First-principles data

* CaThCl6 (R-3): r2SCAN+rVV10 electron density-of-states effective mass 32 m_e, effective density of states in the conduction band at room temperature 4.6e+21 per cm³, energy separation to the next conduction band 0.08 eV, effective mass of holes 6.4 m_e, mh* (DOS) 20 m_e, effective density of states at the valence band edge at room temperature 2.2e+21 per cm³
* Y₆Se₃S₂ (C2/m): DFT-r2SCAN DOS at EF 0.44 per eV per atom
* GdOs₂Si₂ (I4/mmm), Gd-155 Mossbauer data: DFT-r2SCAN gadolinium isomer shift δIS (rel. to source in SmPd₃ matrix) 0.49 mm/s, gadolinium nuclear quadrupole coupling e²Qq -8.75 mm/s, gadolinium electric field gradient (Vzz) -19.9 ×10²¹ V/m², η of the EFG at Gd 0.00
* MnRhPdSn (I4̄m2): DFT-r2SCAN volume 15.8 Å3/atom
* NiTe4O12 (P1): r2SCAN+U mean Bader effective charge QB of Ni 1.35 e, mean Bader effective charge QB of Te 3.22 e, mean Bader effective charge QB of O -1.19 e
* Ac2BiNiO6 (C2/m): r2SCAN+U distance between the nearest nickel and oxygen atoms 2.05 Å, distance between the nearest bismuth and oxygen atoms 2.22 Å, distance between the nearest actinium and oxygen atoms 2.50 Å
* Na₂Te₂O₇ (Imma): r2SCAN shifted to the HSE06 gap refractive index na at 589 nm 1.88, index of refraction along b at a wavelength of 589 nm 1.87, RI at 589 nm (along c) 1.93
* La₃Ir₄Ge₄ (Immm), Ir-193 Mossbauer data: DFT-r2SCAN mean isomer shift δ with respect to metallic iridium 0.18 mm/s